DFT results

DFT (PBE) predicts that SnC (space group P-6m2) has a formation energy per atom of 1.59 eV atom⁻¹.
vdW-DF-cx predicts that Hf3N4 (space group I-43d) (remark: doubtful: it includes the strain energy of another functional's geometry) has a formation energy per atom of -1.82 eV atom⁻¹.
LAK gives Sr2TiBiO6 (space group P4/mmm) (remark: doubtful: it includes the strain energy of another functional's geometry) a formation energy per atom of -2.63 eV atom⁻¹.
DFT (PBE) gives Co3Ni11As4P3 (space group P-6) a formation energy per atom of -0.32 eV atom⁻¹.